Computed values

Ga8NP7 (P-4m2, No. 115) / DFT (r2SCAN) (remark: without LO-TO splitting) / highest optical phonon frequency at Γ: 503 cm⁻¹